Computed values

Na2NbO6Ta (P4/mmm, No. 123) by GGA-PBE => calculated band gap 1.74 eV